Computed values

TiSi<sub>2</sub> (titanium disilicide) (space group Fddd), Ru randomly substituted for Ti, 19% of Ti sites, equivalent to 6.2 per 100 total lattice sites, no thermal vibrations, isotropic average by PBEsol + Kubo-Greenwood → electrical resistivity in the T → 0 limit 194 μΩ cm, concentration-normalised residual resistivity of the defects 31 μΩ cm per % of sites
CuAl<sub>2</sub> (copper dialuminide) (space group I4/mcm), P randomly substituted for Al, 9% of Al sites, equivalent to 6.2 per 100 total lattice sites, no thermal vibrations, isotropic average by r2SCAN + Kubo-Greenwood on PBEsol geometries → electrical resistivity in the T → 0 limit 27.8 μΩ cm, concentration-normalised residual resistivity of the defects 4.5 μΩ cm per % of sites
Al<sub>3</sub>Sc (scandium trialuminide) (space group Pm-3m), F atoms dispersed at random in the lattice interstices, defect-to-lattice-site ratio 12.0:100, frozen ions, orientationally averaged by PBEsol + Kubo-Greenwood (remark: not checked against measurements; the interstitials may not be on their most stable site; not fully relaxed) → electrical resistivity in the T → 0 limit 120 μΩ cm, concentration-normalised residual resistivity of the defects 10 μΩ cm per % of sites
NiSi (space group Pnma), randomly placed Al atoms on Si sites, 3.1 per 100 lattice sites, or 6% of the Si sites, atoms at rest, averaged over directions by r2SCAN + Kubo-Greenwood on PBEsol geometries (remark: the extrapolation to zero broadening is over 20% unsure) → electrical resistivity in the T → 0 limit 6.7 μΩ cm, concentration-normalised residual resistivity of the defects 2.1 μΩ cm per % of sites
W (tungsten) (space group Im-3m), S randomly substituted for W, defect-to-lattice-site ratio 3.0:100, frozen ions, orientationally averaged by r2SCAN + Kubo-Greenwood on PBEsol geometries (remark: spin-orbit coupling, which is left out, would probably raise it) → electrical resistivity in the T → 0 limit 37.4 μΩ cm, concentration-normalised residual resistivity of the defects 12 μΩ cm per % of sites
CuAl (space group C2/m), Cl randomly substituted for Cu, 12% of Cu sites, equivalent to 6.0 per 100 total lattice sites, no thermal vibrations, isotropic average by LDA + Kubo-Greenwood on PBEsol geometries (remark: the lattice partly rebuilt itself on relaxing) → electrical resistivity in the T → 0 limit 97.1 μΩ cm, concentration-normalised residual resistivity of the defects 16 μΩ cm per % of sites
amorphous solid Ni<sub>45</sub>Al<sub>30</sub>C<sub>25</sub>, prepared by melt quenching, static atoms by LDA + Kubo-Greenwood on PBEsol geometries (remark: the same calculation in r2SCAN missed its lab check on glasses; some light atoms bonded to each other; not fully relaxed; a learned potential made the glass) → resistivity at 0 K 193 μΩ cm
Ru (ruthenium) (space group P6<sub>3</sub>/mmc), W randomly substituted for Ru, defect-to-lattice-site ratio 6.2:100, frozen ions, orientationally averaged by LDA + Kubo-Greenwood on PBEsol geometries → electrical resistivity in the T → 0 limit 9.3 μΩ cm, concentration-normalised residual resistivity of the defects 1.5 μΩ cm per % of sites
Al<sub>2</sub>La (space group Fd-3m), random vacancies on the Al sublattice, 9% of Al sites, equivalent to 5.9 per 100 total lattice sites, no thermal vibrations, isotropic average by r2SCAN + Kubo-Greenwood on PBEsol geometries → electrical resistivity in the T → 0 limit 105 μΩ cm, concentration-normalised residual resistivity of the defects 18 μΩ cm per % of sites
Ta (tantalum) (space group Im-3m), F atoms dispersed at random in the lattice interstices, defect-to-lattice-site ratio 6.0:100, frozen ions, orientationally averaged by PBEsol + Kubo-Greenwood (remark: not checked against measurements) → electrical resistivity in the T → 0 limit 34.7 μΩ cm, concentration-normalised residual resistivity of the defects 5.8 μΩ cm per % of sites
Al (aluminum) (space group Fm-3m), Nb randomly substituted for Al, defect-to-lattice-site ratio 5.8:100, frozen ions, orientationally averaged by r2SCAN + Kubo-Greenwood on PBEsol geometries → electrical resistivity in the T → 0 limit 43.3 μΩ cm, concentration-normalised residual resistivity of the defects 7.5 μΩ cm per % of sites
Mo (space group Im-3m), randomly placed Pt atoms on Mo sites, 12.0 per 100 lattice sites, atoms at rest, averaged over directions by PBEsol + Kubo-Greenwood → electrical resistivity in the T → 0 limit 55.0 μΩ cm, concentration-normalised residual resistivity of the defects 4.6 μΩ cm per % of sites